DFT results

## bare hexagonal La2O3(0001), ordered monolayer of the carboxylic acid C11H5F17O2 (R-COOH → RCOO* + H*, R = 1H,1H,2H,2H-perfluorodecyl, H* on a surface anion), 2.99 molecules per square nanometre, with 2 in the computational cell
rev-vdW-DF2 results
remark: this kind of calculation missed its lab check; such tilts were far too large; includes a rearrangement of the surface
average angle between the molecular tails and the surface normal: 42.5 degrees